First-principles data

formula, system, method, remark, result
Al(CH3CH(CH2)CH3)3* → Al(CH3CH(CH2)CH3)2* + CH3CH(CH2)CH3* step on Al3Sc(111) with mixed Al/Sc termination and a preadsorbed I layer of 5.4 atoms nm⁻², A = 2.03 nm², rev-vdW-DF2, the saddle has no imaginary mode on a rigid slab, "Al–C distance in the transition state, breaking bond 3.09 Å; q_Bader(ads) at the TS -0.06 e; ZPE correction to the forward barrier -0.01 eV"
pristine (0001) facet of Ru, "ordered monolayer of the phosphonic acid C6H6F9O3P (R-PO(OH)2 → RPO3H* + ½ H2, R = 1H,1H,2H,2H-perfluorohexyl), molecular coverage 2.65 nm⁻², 1 per periodic cell", rev-vdW-DF2, this kind of calculation missed its lab check, "monolayer thickness (top atom of the uncoated surface to top atom of the molecules, excluding H) 8.9 Å"